* LaY3Ag2 (space group P4/mmm, #123): MACE-MPA-0 (machine-learned potential) (remark: without LO-TO splitting) highest zone-center phonon 117 cm⁻¹
* Fr2HfF6 (space group P-3m1): PET-MAD-S 1.6 (machine-learned potential) (remark: without LO-TO splitting) highest zone-center phonon 556 cm⁻¹